According to r2SCAN+SOC, the (110) surface of tetragonal Zr$_3$In$_2$Al in P4/mmm, #123 (d$_{slab}$ = 8.7 Å) has a work function of 3.86 eV.
At the r2SCAN+SOC level, the (100) surface of Sc3SeS2 in Immm (7.4 Å film) shows a work function of 3.06 eV.
According to HSE03, the (010) surface of orthorhombic LaY$_2$RhPd$_2$Sn$_3$ in Amm2, #38 (d$_{slab}$ = 6.5 Å) has a work function of 3.22 eV.
At the GGA-PBEsol level, the (001) surface of triclinic RuP$_3$ in P$\bar{1}$, #2 (d$_{slab}$ = 18.1 Å) shows a work function of 5.13 eV.
According to GGA-PBEsol, the (110) surface of cubic ZrPd$_2$In in Fm$\bar{3}$m, #225 (d$_{slab}$ = 4.6 Å) has a work function of 4.17 eV.
According to HSE, the (100) surface of Ni7In3 in C2/m (6.5 Å film) has a work function of 4.08 eV.
According to r²SCAN, a (10$\bar{1}$0)-oriented slab of YNi$_2$Ge (~10 Å thick, indexed on the ordered crystal's axes, outermost Ni replaced by Co) (remark: doubtful) has a work function of 3.33 eV.
At the MS1 level, the (11$\bar{2}$0) surface of rhombohedral MnFe in R$\bar{3}$m, #166 (d$_{slab}$ = 6.1 Å) (remark: doubtful) shows a work function of 3.79 eV.
According to GGA-PBEsol, the (110) surface of Y3NbRu4 in P4/mmm (9.3 Å film) has a work function of 3.82 eV.
According to r²SCAN, the (10$\bar{1}$0) surface of hexagonal Ti$_3$Co$_2$Au$_3$ in P$\bar{6}$2m, #189 (d$_{slab}$ = 5.9 Å) has a work function of 4.04 eV.
At the rev-vdW-DF2 level, sulfur on the selenium site (next to 2 Ti and 1 Zr) in a sheet of HfZrTi$_2$Se$_8$ (substituted fraction x = 1/32) shows a work function of 5.51 eV.
At the GGA-PBEsol level, the (11$\bar{2}$0) surface of trigonal Fe$_5$Ge in P$\bar{3}$m1, #164 (d$_{slab}$ = 8.0 Å) shows a work function of 4.92 eV.
At the HSEsol level, the (11$\bar{2}$0) surface of hexagonal Zr$_4$C$_2$TeSe in P$\bar{6}$m2, #187 (d$_{slab}$ = 5.2 Å) shows a work function of 3.73 eV.
According to GGA-PBEsol, As substituting for Te (site 5 of 6) in a sheet of Bi2SbGaTe6 (1 in 12) (remark: doubtful) has a work function of 5.05 eV.
According to r²SCAN, the (100) surface of tetragonal gadolinium cuprate in I4/mmm, #139 (d$_{slab}$ = 5.8 Å) has a work function of 4.39 eV.
At the r²SCAN level, the (010) surface of Nb5Ge in Cmmm (13.5 Å film) shows a work function of 4.87 eV.
According to r2SCAN+SOC, the (100) surface of monoclinic Pd$_8$SbSe$_2$ in C2/m, #12 (d$_{slab}$ = 7.0 Å) has a work function of 4.72 eV.
According to LDA, the (11$\bar{2}$0) surface of trigonal PdAg$_5$Sn$_2$ in P3m1, #156 (d$_{slab}$ = 6.1 Å) has a work function of 4.42 eV.
At the HSE level, the (010) surface of orthorhombic W$_4$Mo$_4$Cr in Fmmm, #69 (d$_{slab}$ = 4.7 Å) shows a work function of 4.09 eV.
At the LDA level, the (001) surface of orthorhombic YAl in Cmcm, #63 (d$_{slab}$ = 4.4 Å) shows a work function of 3.51 eV.
At the GGA-PBEsol level, the (11$\bar{2}$0) surface of trigonal BaLaPd$_2$Ga$_2$ in P$\bar{3}$m1, #164 (d$_{slab}$ = 9.0 Å) shows a work function of 3.04 eV.
At the LDA level, the (110) surface of cubic HfRhPdSn in F$\bar{4}$3m, #216 (d$_{slab}$ = 6.9 Å) shows a work function of 4.17 eV.
At the HSE level, the (10$\bar{1}$0) surface of rhombohedral CaPd$_4$Ga$_2$Al in R$\bar{3}$m, #166 (d$_{slab}$ = 5.0 Å) shows a work function of 3.92 eV.
At the r2SCAN+rVV10 level, the (10$\bar{1}$0) surface of β-HCoO$_2$ (d$_{slab}$ = 5.8 Å) shows a work function of 5.92 eV.